DFT results

Crystal	Case	Theory	Remark	ΔH_rxn(298 K) [eV]
reaction Ti(CH3)Cl3(g) + 7/4 Si2H6(g) → TiSi2(s) + 3/2 SiCl2(g) + 19/4 H2(g) + CH4(g)	-	CCSD(T) with measured sublimation enthalpies and rev-vdW-DF2's formation energy of the solid	-	0.01
reaction 3 Rh(acac)3(g) + 4 SiH3N(CH3)2(g) → Rh3Si4(s) + 4 CH3NCH2(g) + 9 CH3CCH(g) + 63/8 CH2CO(g) + 9/4 CO2(g) + 8 H2(g) + 45/8 H2O(g)	acac: acetylacetonate	ωB97M-V with measured sublimation enthalpies and rev-vdW-DF2's formation energy of the solid	this method missed its lab check	23.53
reaction Ni(iPr-dad)2(g) + 2 SiH3CH3(g) → NiSi2(s) + 8/3 CH3C(CH2)NH2(g) + 4/3 CH2CNH(g) + 11/3 C2H4(g) + 10/3 H2(g)	iPr-dad: 1,4-diisopropyl-1,4-diazabutadiene	ωB97M(2) with measured sublimation enthalpies and rev-vdW-DF2's formation energy of the solid	the same calculation in ωB97M-V missed its lab check	4.99
reaction 5 Al(N(CH3)2)3(g) + Ti(N(CH3)2)2Cl2(g) → Al3Ti(s) + 2 AlCl(g) + 17 CH3NCH2(g) + 17/2 H2(g)	-	ωB97M(2) with measured sublimation enthalpies and rev-vdW-DF2's formation energy of the solid	the same calculation in ωB97M-V missed its lab check	25.70
reaction Ir(EtCp)(cod)(g) + AlI3(g) + 9/2 H2(g) → IrAl(s) + 15/2 C2H4(g) + 3/2 I2(g)	cod: 1,5-cyclooctadiene	CCSD(T) with measured sublimation enthalpies and rev-vdW-DF2's formation energy of the solid	-	3.90
reaction 4/3 AlH3(N(CH3)3)(g) + 1/2 [RuCl4]2(g) → Ru(s) + 4/3 AlCl3(g) + 4/3 N(CH3)3(g) + 2 H2(g)	-	ωB97M-V with measured sublimation enthalpies	this method missed its lab check	-6.55
reaction Sc(acac)3(g) + 6 Al(CH3CH(CH2)CH3)3(g) → Al3Sc(s) + 3 Al(CH3CH(CH2)CH3)2(acac)(g) + 6 CH3CH(CH3)CH3(g) + 6 CH3C(CH2)CH3(g)	acac: acetylacetonate	ωB97M(2) with measured sublimation enthalpies and rev-vdW-DF2's formation energy of the solid	the same calculation in ωB97M-V missed its lab check	-1.57
reaction Mo((CH3)3CN)2(N(CH3)2)2(g) + 9 CH3CH2OH(g) → Mo(s) + 9 CH3CHO(g) + 2 N2(g) + 12 CH4(g)	-	ωB97M-V with measured sublimation enthalpies	this method missed its lab check	-2.34
process that consumes WO2Cl2(g), 2 SiCl4(g) and 7 H2(g) to deposit WSi2(s) and evolve 10 HCl(g) and 2 H2O(g)	-	ωB97M(2) with measured sublimation enthalpies and rev-vdW-DF2's formation energy of the solid	the same calculation in ωB97M-V missed its lab check	5.71
the reaction Rh(C2H4)2Cp(g) + 5/2 CH3OH(g) → Rh(s) + 2 C2H4(g) + 5/2 HCHO(g) + 5/2 C2H2(g) + 5/2 H2(g)	-	ωB97M(2) with measured sublimation enthalpies	the same calculation in ωB97M-V missed its lab check	7.59
the reaction Ir(MeCp)(cod)(g) + 75/2 H2O2(g) → Ir(s) + 14 CO2(g) + 47 H2O(g)	cod: 1,5-cyclooctadiene	ωB97M(2) with measured sublimation enthalpies	the same calculation in ωB97M-V missed its lab check	-123.40
the reaction 3 Mo(CO)6(g) + SiCl4(g) + 2 H2(g) → Mo3Si(s) + 18 CO(g) + 4 HCl(g)	-	CCSD(T) with measured sublimation enthalpies and rev-vdW-DF2's formation energy of the solid	-	9.33
the reaction Mo(N(CH3)2)4(g) + 2 SiH3N(CH3)2(g) → MoSi2(s) + 6 CH3NCH2(g) + 6 H2(g)	-	ωB97M-V with measured sublimation enthalpies and rev-vdW-DF2's formation energy of the solid	this method missed its lab check	3.01
reaction TiBr4(g) + 1/2 Si2Cl6(g) + 7/2 H2(g) → TiSi(s) + 4 HBr(g) + 3 HCl(g)	-	CCSD(T) with measured sublimation enthalpies and rev-vdW-DF2's formation energy of the solid	-	4.83
the reaction 1/2 [Cu(iPr-amd)]2(g) + 3 Al(CH3)3(g) + 7/2 H2(g) → CuAl2(s) + Al(iPr-amd)(CH3)2(g) + 7 CH4(g)	iPr-amd: N,N'-diisopropylacetamidinate	ωB97M-V with measured sublimation enthalpies and rev-vdW-DF2's formation energy of the solid	this method missed its lab check	-6.43
the reaction Ni(tmeda)Cl2(g) + H2(g) → Ni(s) + tmeda(g) + 2 HCl(g)	tmeda: tetramethylethylenediamine	CCSD(T) with measured sublimation enthalpies	-	1.48
reaction Co(CH2CHCH2)(CO)3(g) + SiH3CH3(g) → CoSi(s) + C2H4(g) + C2H2(g) + 3 CO(g) + 5/2 H2(g)	-	ωB97M-V with measured sublimation enthalpies and rev-vdW-DF2's formation energy of the solid	this method missed its lab check	1.68
reaction 2 Ni(CO)4(g) + 1/2 Si2H6(g) → Ni2Si(s) + 8 CO(g) + 3/2 H2(g)	-	ωB97M-V with measured sublimation enthalpies and rev-vdW-DF2's formation energy of the solid	this method missed its lab check	-0.39
the reaction 1/2 [RhCl3]2(g) + 4 AlI3(g) → RhAl(s) + 3 AlClI2(g) + 3 I2(g)	-	CCSD(T) with measured sublimation enthalpies and rev-vdW-DF2's formation energy of the solid	-	-1.45
reaction Pt(CH3)2(cod)(g) + SiH4(g) → PtSi(s) + 2 CH2CHCCH(g) + 4 H2(g) + 2 CH3(g)	cod: 1,5-cyclooctadiene	ωB97M-V with measured sublimation enthalpies and rev-vdW-DF2's formation energy of the solid	this method missed its lab check	6.13
reaction Co(CO)3(NO)(g) + Si2H6(g) → CoSi2(s) + 3 CO(g) + 3 H2(g) + NO(g)	-	ωB97M(2) with measured sublimation enthalpies and rev-vdW-DF2's formation energy of the solid	the same calculation in ωB97M-V missed its lab check	2.30
reaction Ru(tmm)(CO)3(g) + AlCl3(g) + 1/2 H2(g) → RuAl(s) + 2 C2H2(g) + 3 CO(g) + 3 HCl(g)	tmm: trimethylenemethane	ωB97M-V with measured sublimation enthalpies and rev-vdW-DF2's formation energy of the solid	this method missed its lab check	6.92
reaction Ni(CH2CHCH2)Cp(g) + 1/2 Si2H6(g) → NiSi(s) + 8/5 CpH(g) + 17/10 H2(g)	-	CCSD(T) with measured sublimation enthalpies and rev-vdW-DF2's formation energy of the solid	-	-1.22
the reaction 5 Mo(N(CH3)2)4(g) + 3 SiH4(g) → Mo5Si3(s) + 16 HN(CH3)2(g) + 4 CH3NCH2(g)	-	CCSD(T) with measured sublimation enthalpies and rev-vdW-DF2's formation energy of the solid	-	-10.34
the reaction 31 NiCp2(g) + 12 SiHCl3(g) + 167 H2(g) → Ni31Si12(s) + 155 C2H4(g) + 36 HCl(g)	-	ωB97M-V with measured sublimation enthalpies and rev-vdW-DF2's formation energy of the solid	this method missed its lab check	-21.42
reaction 2 TaCl5(g) + 11 Al(CH3)3(g) → Ta2Al(s) + 10 Al(CH3)2Cl(g) + 13 CH3(g)	-	CCSD(T) with measured sublimation enthalpies and rev-vdW-DF2's formation energy of the solid	-	15.98
Pt(s) growth from the gas-phase reactants PtF6 + 3 H2 with 6 HF as the gaseous by-product	-	ωB97M-V with measured sublimation enthalpies	this method missed its lab check	-11.27
reaction IrH(PF3)4(g) + 1/2 Si2H6(g) → IrSi(s) + 4 PF3(g) + 2 H2(g)	-	CCSD(T) with measured sublimation enthalpies and rev-vdW-DF2's formation energy of the solid	-	0.88
reaction 8 AlH3(N(CH3)3)(g) + TaBr5(g) → Al3Ta(s) + 5 AlH2Br(g) + 8 N(CH3)3(g) + 7 H2(g)	-	CCSD(T) with measured sublimation enthalpies and rev-vdW-DF2's formation energy of the solid	-	1.93
reaction Ru(acac)3(g) + 4 SiH2I2(g) → RuSi(s) + SiI4(g) + 3 CH3CHO(g) + 2 CH3CCH(g) + 2 SiI2(g) + 3 CO(g) + 9/2 H2(g)	acac: acetylacetonate	ωB97M(2) with measured sublimation enthalpies and rev-vdW-DF2's formation energy of the solid	the same calculation in ωB97M-V missed its lab check	8.03
reaction 2 CoCp2(g) + 9 AlH3(N(CH3)3)(g) → Co2Al9(s) + 9 N(CH3)3(g) + 10 C2H4(g) + 7/2 H2(g)	-	ωB97M-V with measured sublimation enthalpies and rev-vdW-DF2's formation energy of the solid	this method missed its lab check	-3.89